Computed values

La$_2$CdS$_4$ (Fd$\bar{3}$m) by MACE-MPA-0 (machine-learned potential) -> formation energy per atom -1.66 eV atom⁻¹
ZnSnO2 (P4mm) by HSE06@PBE -> calculated direct band gap 2.471 eV